Computed values

Within DFT-PBEsol, B at an interstitial site of the (101)[010] STGB in θ-CuAl₂ (1.08 solutes per nm² of boundary) (remark: not checked against measurements; a lower structure of the clean boundary exists) is found to have an E_seg at the most stable site vs. the same site type in bulk CuAl₂ (negative if bound) of -0.39 eV.